Q: What does rev-vdW-DF2 give for the reaction SiHOC(CH3)(CHC(CH3)(O))* → SiOC(CH3)(CHC(CH3)(O))* + H* on Ru(10-11) (remark: not checked against measurements)?
A: The ΔrE for separately adsorbed species is -0.72 eV.

Q: What does rev-vdW-DF2 give for the reaction HCOOH* → HCO* + OH* on Rh(111) precovered with 2.5 Me-amd per nm² (1.57 nm² cell, Me-amd: N,N'-dimethylacetamidinate) (remark: not checked against measurements)?
A: The ΔrE for separately adsorbed species is -0.07 eV.

Q: What does RPBE//rev-vdW-DF2 give for O2(a) → 2 O(a) over Ir(111) predosed with Cl to 7.8 atoms/nm² (A = 1.03 nm²) (remark: not checked against measurements; the layer rearranges into a higher form than its reference, and a lower one may exist; the search may have missed a lower arrangement of the layer)?
A: The ΔrE for separately adsorbed species is -0.89 eV.